- amorphous Ge5S71Se19Te5: r2SCAN with HSE06's shift (remark: a learned potential made the glass; this method failed a lab check: Tauc gap, between like materials) theoretical optical band gap (Tauc) 1.98 eV